Computed values

1. PdTeS (Pca21): r2SCAN+rVV10 magnetic moment per atom 0.00 μB per atom
2. MnPO4 (#20): r2SCAN+rVV10 magnetic moment per atom 0.00 μB per atom
3. Zr3MnN (#63): r2SCAN+rVV10 magnetic moment per atom 0.00 μB per atom
4. Hg4F9 (#111): r2SCAN magnetic moment per atom 0.08 μB per atom
5. MnCoGa (#164): r2SCAN magnetic moment per atom 0.00 μB per atom
6. Co-åkermanite (Ca2CoSi2O7): r2SCAN+U magnetic moment per atom 0.00 μB per atom
7. FeN (Pm-3m): r2SCAN magnetic moment per atom 1.05 μB per atom
8. As2Se2S (R-3m): r2SCAN+rVV10 magnetic moment per atom 0.00 μB per atom
9. SrCu2ZnO4 (#107): HSE06 magnetic moment per atom 0.00 μB per atom
10. Mn4NCl5 (#146): r2SCAN+U+rVV10 magnetic moment per atom 0.00 μB per atom
11. L12 ZrRh3 (Pm-3m): PBE magnetic moment per atom 0.00 μB per atom
12. Sc2RuBe2 (#127): LDA magnetic moment per atom 0.00 μB per atom
13. CuMnInTe3 (#8): r2SCAN magnetic moment per atom 0.00 μB per atom
14. RbFeCrF6 (#119): r2SCAN+U magnetic moment per atom 0.78 μB per atom
15. (As4S4)(NH3)2 (#1): r2SCAN+D4 magnetic moment per atom 0.00 μB per atom
16. uzonite (As4S5): r2SCAN+D4 magnetic moment per atom 0.00 μB per atom